Compound	System	Functional	Remark	WF [eV]
Mg2Pb	(110) film, about 10 Å thick	GGA-PBE	doubtful	3.61